{"compound": "cobalt(II) pyrophosphate (Co2P2O7)", "space_group": "P21/c", "system": "neutral O vacancy defect (site 4 of 4), simulation box of 44 atoms", "method": "AM05", "remark": "not the ground state", "theoretical gap between the highest occupied and lowest unoccupied levels [eV]": 0.000}
{"compound": "Sn3Ge7Si6", "space_group": "Cm", "system": "neutral antisite Si on the Ge sublattice (site 1 of 7), simulation box of 48 atoms", "method": "GAM", "theoretical gap between the highest occupied and lowest unoccupied levels [eV]": 0.000}